DFT results

crystal & system & method & remark & result \\
\hline
clean (110) facet of W & reaction Hf(NMe2)4 → C8H23HfN4* + H* (by C-H scission; Hf(NMe2)4 = tetrakis(dimethylamido)hafnium) at a full inhibitor layer of benzenethiol (bound by PhSH → C6H5S* + ½ H2; 2.0 per nm²), less one molecule per cell,, 1.48 nm² periodic slab, gas held at 10 Pa & transition-state theory on r2SCAN+rVV10 & not checked against measurements; with estimated vibrations & Arrhenius activation energy of the reaction from the adsorbed state (250 °C) 0.35 eV; log10 of the prefactor of the reaction from the adsorbed state in s⁻¹ (250 °C) 13.1; log10 of the rate constant of the reaction from the adsorbed state in s⁻¹ (250 °C) 9.7; log10 of the reverse rate constant in s⁻¹ (250 °C) 5.7; log10 of the reaction probability per collision (250 °C) 0.0 \\
bare Ru(0001) & reaction Hf(MeCp)2Me2 → C14H19Hf* + H* (by C-H scission; Hf(MeCp)2Me2 = dimethylbis(methylcyclopentadienyl)hafnium) at a full inhibitor layer of butanethiol (bound by BuSH → C4H9S* + ½ H2; 5.7 per nm²), 1.57 nm² cell & optB88-vdW//r2SCAN+rVV10 & not checked against measurements; from a constrained structure, not a true saddle & transition-state energy (relative to the separated reactants) 5.33 eV; activation barrier (from the adsorbed state) 6.13 eV; shift of the transition-state energy by the inhibitor (inhibited less uninhibited surface, each at its best site) 7.00 eV \\
amorphous SiO$_2$ after drying, with exposed, strained Si and a free OH coverage of 1.4 per nm² & reaction [C4H9S]* + Ru(EtCp)2 → EtCp* + [C4H9S]Ru(EtCp) (Ru(EtCp)2 = bis(ethylcyclopentadienyl)ruthenium) at a full inhibitor layer of butanethiol (bound by BuSH → C4H9S* + H*; 0.7 per nm²), 1.45 nm² periodic slab model & r2SCAN+rVV10 & not checked against measurements; one patch of a glass that a learned potential made; the slab has a lower form & reaction energy (from the separated reactants to the adsorbed products) 0.82 eV; reaction energy (from the separated reactants to the separated products) 2.24 eV \\
hydroxylated monoclinic HfO2(-111), with 2.3 terminal OH and 2.3 bridging OH per nm² & reaction O-[C3H9Si]* + Ru(EtCp)2 → O-Ru(EtCp)* + [C3H9Si]EtCp (Ru(EtCp)2 = bis(ethylcyclopentadienyl)ruthenium) at a full inhibitor layer of (dimethylamino)trimethylsilane (bound by SiMe3(NMe2) + H* → SiC3H9* + C2H7N; 3.1 per nm²), 1.31 nm² cell, gas at 10 Pa & transition-state theory on optB88-vdW//r2SCAN+rVV10 & not checked against measurements; from a constrained structure, not a true saddle; with estimated vibrations & log10 of the reaction probability per collision (250 °C) -54.9 \\
O-terminated TiN(111) with 1 ML O on the sites of the next N layer and H on 1/3 of the O atoms & reaction O-H* + Hf(MeCp)2Me(OMe) → O-Hf(MeCp)2Me* + MeOH (Hf(MeCp)2Me(OMe) = methoxo(methyl)bis(methylcyclopentadienyl)hafnium), 1.62 nm² periodic slab model & optB88-vdW//r2SCAN+rVV10 & r2SCAN+rVV10 missed its lab check on barriers; the saddle may be that of another motion & activation barrier (from the adsorbed state) 1.85 eV; transition-state energy (relative to the separated reactants) 0.45 eV \\
clean (111) facet of Cu & reaction [C4H11O3Si]H* + Ru(EtCp)2 → [C4H11O3Si]Ru(EtCp)* + EtCpH (Ru(EtCp)2 = bis(ethylcyclopentadienyl)ruthenium) at a full inhibitor layer of butyltrihydroxysilane (bound by Si(nBu)(OH)3 → SiC4H11O3* + ½ H2; 5.4 per nm²), 1.48 nm² periodic slab, gas held at 10 Pa & transition-state theory on rev-vdW-DF2//r2SCAN+rVV10 & not checked against measurements; from a constrained structure, not a true saddle; the final products' energy is unknown; the reference layer relaxed to a lower form; with estimated vibrations & log10 of the net rate per site in s⁻¹, ignoring competing reactions (150 °C) -76.7; log10 of the net rate per site in s⁻¹, ignoring competing reactions (250 °C) -62.1; log10 of the net rate per site in s⁻¹, ignoring competing reactions (350 °C) -52.2 \\